Computed values

r2SCAN+rVV10 predicts that a surface O atom (bonded to Ga, Zn and In, and to In of the adsorbate; 2.0 Å below the adsorbate-free surface's top heavy atom) beside the adsorbed product of the step O-In(acac)2* + H2O → O-In(OH)(acac)* + Hacac (earlier: In(acac)3 binds at O-H and loses acac as Hacac) on a-InGaZnO₄ with OH coverage of 6.9 nm⁻² (areal coverage of 0.86 per square nanometer) (remark: one small patch, and a learned potential made the glass; the surface is metastable, as it has a lower form; the product may have lower forms) has a bond length O-Ga of 1.90 Å, a bond length O-Zn of 1.91 Å, a bond length O-In of 2.27 Å and a bond length O-In (to the adsorbate) of 2.26 Å.